r2SCAN run on SrBiO₂Cl (space group Cmcm) finished: conduction-band polaron mass = 2.0 m_e
r²SCAN with HSE06 band edges run on delafossite CuInO₂ (space group R3̄m), point defect Mg(In), in the growth that favours it most finished: formation energy for EF in the middle of the band gap = 0.41 eV
r²SCAN+rVV10 shifted to the HSE06 gap run on Rb₄Np₃PuSe₈ (space group R3̄m) finished: theoretical blueshift of the absorption onset from the bandgap = 0.22 eV, photon energy at which the direct absorption coefficient reaches 10 μm⁻¹ = 1.93 eV, linear absorption coefficient (direct transitions, 589 nm) = 9.2 per μm, η_max of an ideal 0.5 μm thick solar cell (direct transitions only) = 26.8 %
HSE06 with spin–orbit coupling run on W₂MoTe₄Se₂ (space group P3m1), mobile holes (h⁺) finished: maximum S²σ/τ at 300 K = 2.4 ×10¹⁰ W/(m K² s), maximum S²σ/τ at 600 K = 4.1 ×10¹⁰ W/(m K² s), maximum S²σ/τ at 900 K = 9.7 ×10¹⁰ W/(m K² s)
r²SCAN with spin–orbit coupling run on La₂Co₂GaC (space group Immm) finished: orbital magnetic moment of lanthanum with spins along the b axis = -0.006 Bohr magnetons, Co orbital moment for magnetization along the c axis = 0.039 Bohr magnetons
r2SCAN run on ScIrSn (space group P6₃/mmc) finished: Vzz(Ir) = 35.2 ×10²¹ V/m², iridium electric field gradient (EFG) asymmetry parameter = 0.00
r²SCAN+rVV10 with HSE06 band edges run on KCuS (space group Pnma), point defect Mn(Cu) finished: ε(+/0) − Ev = 1.21 eV, Ec − ε(+/0) = 1.73 eV
r2SCAN run on Nb₅Pt₄Au (space group P4/mmm), Mössbauer signal from 197Au nuclei finished: Au quadrupole splitting = -2.08 mm/s, Vzz(Au) = -19.6 ×10²¹ V/m², gold electric field gradient (EFG) asymmetry parameter = 0.00